| Compound | Case | Method | Remark | Result |
|---|---|---|---|---|
| gas-phase reaction W(NH2)2Cl4 + NH3 → W(NH2)3Cl3 + HCl | - | PW6B95-D3(BJ)//ωB97X-D3(BJ) | the same calculation in ωB97M-V missed its lab check on activation energies | ΔHTS (298 K, singlet, step 2 of 2, vs. separated reactants) 13.5 kJ/mol |
| CH4 oxidative addition at Ir(Me-amd)(CO) forming IrH(Me-amd)(CH3)(CO) in the gas phase | Me-amd: N,N'-dimethylacetamidinate | PBE0-D3(BJ)//ωB97X-D3(BJ) | the same calculation in ωB97M-V missed its lab check on activation energies | ΔHTS (298 K, singlet, step 2 of 2, vs. separated reactants) -75.1 kJ/mol |
| the gas-phase protolysis SiHCl(NH2)2 + NH3 → SiH(NH2)3 + HCl | - | PW6B95-D3(BJ)//ωB97X-D3(BJ) | the same calculation in ωB97M-V missed its lab check on activation energies | ΔHTS (298 K, singlet, step 2 of 2, vs. separated reactants) 11.4 kJ/mol |
| gas-phase ligand exchange TaH3Cp2 + AlCl3 → TaH3CpCl + AlCpCl2 | - | r2SCAN-D4//ωB97X-D3(BJ) | not checked against measurements | ΔHTS (298 K, singlet, step 1 of 2, vs. separated reactants) 75.5 kJ/mol |